[r²SCAN] monoclinic HfO2, vacancy–hydrogen complex (V_Hf–H_i): metastable transition level above valence band (-1/-2) = 1.10 eV, metastable transition level above valence band (-2/-3) = 0.82 eV
[r2SCAN+rVV10] ordered CdGeAs1.5P0.5 (space group C2), (11-1) surface, outermost layer P, subsurface CdGe, from the bulk band edges: electron affinity = 4.60 eV
[r2SCAN with HSE06 band edges] RbTmP4O12 (space group P2_1/c), oxygen vacancy, crystallographic site 4e, x/a = 0.16, y/b = 0.71, z/c = 0.1 (remark: 4f levels left out): transition level above valence band (+2/+1) = 1.72 eV, transition level below conduction band (+2/+1) = 5.86 eV, transition level above valence band (+1/0) = 2.06 eV, transition level below conduction band (+1/0) = 5.51 eV, transition level above valence band (0/-1) = 6.35 eV, transition level below conduction band (0/-1) = 1.23 eV
[r2SCAN+U] Sr3ZnCoO6 (space group C2/c), (100) surface, ending in O over SrZn, from the bulk band edges: ionization potential = 5.26 eV
[r2SCAN+rVV10 with HSE06 band edges] Al2Se3 (space group Cc), aluminum vacancy, Wyckoff position 4a (0, 0.08, 0) (remark: further charges may be stable): unpaired electrons (charge +1) = 0.00, unpaired electrons (charge -1) = 0.00, unpaired electrons (charge -2) = 1, unpaired electrons (charge -3) = 0.00
[r²SCAN] Ba2RuO2Se2 (space group C2/m), (111) surface, outermost layer O, subsurface Se: moment within spheres of topmost atoms (Ru) = 1.03 μB
[r²SCAN] BaYAgO3 (space group P21/m), (100) surface, ending in Ba over O, from the bulk band edges: electron affinity = -0.71 eV
[r2SCAN with HSE06 band edges] RbH2PO3 (space group P21/c) (remark: only lower bounds): n type limit below conduction band = 3.27 eV